{"compound": "Pd3Ni13", "space_group": "P-6m2", "system": "at 2.5 GPa", "method": "DFT (PBEsol)", "net spin moment [Bohr magnetons per atom]": 0.6}